Simulation summary

crystal & space group & method & result \\
\hline
AgCa5Ga2 & No. 140 & r2SCAN & smallest gallium–gallium separation d_min 2.67 Å; nearest-neighbour Ca–Ga distance 3.12 Å; nearest-neighbour Ca–Ag distance 3.38 Å \\
HI2N3Sr6 & No. 164 & r2SCAN+rVV10 & nearest-neighbour Sr–N distance 2.63 Å; nearest-neighbour Sr–H distance 2.85 Å; nearest-neighbour Sr–I distance 3.42 Å \\
CaMoO3 & P-1 & r2SCAN+U & nearest-neighbour Mo–O distance 1.92 Å; nearest-neighbour Ca–O distance 2.30 Å \\
CaSn2Y & No. 38 & r2SCAN & smallest tin–tin separation d_min 2.96 Å; nearest-neighbour Ca–Sn distance 3.14 Å; nearest-neighbour Y–Sn distance 3.20 Å \\
Sr2Pt3SnGe4 & P-4m2 & r2SCAN & nearest-neighbour Pt–Ge distance 2.48 Å; nearest-neighbour Sn–Ge distance 2.74 Å; nearest-neighbour Sr–Ge distance 3.33 Å \\
As12LaMn4 & No. 204 & r2SCAN & smallest arsenic–arsenic separation d_min 2.48 Å; nearest-neighbour Mn–As distance 2.50 Å; nearest-neighbour La–As distance 3.24 Å \\
CrIr2Rh5 & No. 139 & r2SCAN & nearest-neighbour Cr–Rh distance 2.68 Å; nearest-neighbour Rh–Ir distance 2.68 Å \\
CaNi5Sn & Pnma & r2SCAN & smallest nickel–nickel separation d_min 2.40 Å; nearest-neighbour Ni–Sn distance 2.57 Å; nearest-neighbour Ca–Ni distance 2.79 Å \\
Be22Re & No. 227 & r2SCAN & smallest beryllium–beryllium separation d_min 2.03 Å; nearest-neighbour Re–Be distance 2.49 Å \\
ordered Pd2Sn0.5Si0.5 & No. 62 & r2SCAN & nearest-neighbour Pd–Si distance 2.43 Å; nearest-neighbour Pd–Sn distance 2.60 Å \\
Y2IrIn8 & P4/mmm & r2SCAN & nearest-neighbour Ir–In distance 2.75 Å; smallest indium–indium separation d_min 2.97 Å; nearest-neighbour Y–In distance 3.22 Å \\
CCdTi2 MAX phase & - & r2SCAN & nearest-neighbour Ti–C distance 2.11 Å; nearest-neighbour Ti–Cd distance 3.06 Å \\